First-principles data

1. Ba6LiMg [I4/mmm, tetragonal]: PET-OMat-S (machine-learned potential) K_0 9 GPa
2. AlInSe8W2 [Cm, monoclinic]: PET-OMAD-S (machine-learned potential) K_0 59 GPa
3. CrMg3O6 [R3, rhombohedral]: PBEsol K_0 126 GPa
4. Ba3CaRu2S9 [P-3m1, trigonal]: MACE-MPA-0 (machine-learned potential) K_0 61 GPa
5. Co2MnNi9 [P4/mmm, tetragonal], under 4 GPa: r²SCAN K_0 222 GPa
6. Cd4Se2SnTe3 [R3m, rhombohedral]: PET-OMAD-S (machine-learned potential) K_0 55 GPa
7. CaLaZn [I4mm, tetragonal]: vdW-DF-cx K_0 36 GPa
8. Hf3OP [Cmcm, orthorhombic], at the lattice parameters of Hf3PN: r²SCAN K_0 182 GPa
9. AlAs4In5Sb2 [Pmm2, orthorhombic]: PET-OMat-S (machine-learned potential) K_0 46 GPa
10. B4P3As [P3m1]: PET-OMat-S (machine-learned potential) K_0 149 GPa
11. AuGeRh2 [Fm-3m, cubic], at the lattice parameters of Rh2CuGe: vdW-DF3-opt2 K_0 372 GPa
12. CLu3P [Cmcm, orthorhombic], at the lattice parameters of Sc3CP: r²SCAN K_0 163 GPa
13. Mo6Ta [Fmmm, orthorhombic]: PET-MAD-S 1.6 (machine-learned potential) K_0 174 GPa
14. BeCd5Se6 [P3m1, trigonal]: SevenNet-l3i5 (machine-learned potential) K_0 47 GPa
15. CSe4Y5 [I4/m, tetragonal]: PBEsol K_0 87 GPa
16. Cd3Hg4STe6 [R3m]: PET-OMAD-S (machine-learned potential) K_0 42 GPa
17. calcium bromide [Pnma, orthorhombic]: r²SCAN K_0 14 GPa
18. wurtzite indium(III) antimonide: r²SCAN K_0 43 GPa [expt.: InSb (F-43m): bulk modulus = 46.5 GPa (300 K, from single-crystal elastic constants)]
19. TiAg [I41/amd]: HSE06 (remark: doubtful) K_0 105 GPa
20. AgNb8 [I4/mmm, tetragonal]: SevenNet-0 (machine-learned potential) K_0 158 GPa
21. Ca2O4Ti [P4122, tetragonal]: rigid-ion Morse (force field) K_0 112 GPa
22. F4RbSb [C2, monoclinic]: SevenNet-0 (machine-learned potential) K_0 12 GPa
23. CdGa2La2Zn [P-3m1, trigonal]: MACE-MPA-0 (machine-learned potential) K_0 50 GPa
24. SrIrPd [Imma], on the lattice of SrIrNi: PBEsol K_0 196 GPa
25. Re4Fe7RhSi4 [P-43m]: r²SCAN K_0 267 GPa
26. PtFe2Ni5 [Cmmm]: PET-OMat-S (machine-learned potential) K_0 167 GPa
27. RuNi2Ga [P4/mmm]: LDA K_0 247 GPa
28. Pb2S2SeZn [C2, monoclinic]: vdW-DF2 K_0 31 GPa
29. Cd3MgS2Se2 [Fmm2, orthorhombic]: PET-OMAD-S (machine-learned potential) K_0 54 GPa
30. AuFe4Mo [F-43m, cubic]: MACE-MPA-0 (machine-learned potential) K_0 190 GPa
31. Ag2AlCa3 [P4/mmm, tetragonal]: r²SCAN K_0 40 GPa
32. GaIn6Sr2 [P-3m1, trigonal], at the lattice parameters of Sr2In6Sn: r²SCAN K_0 33 GPa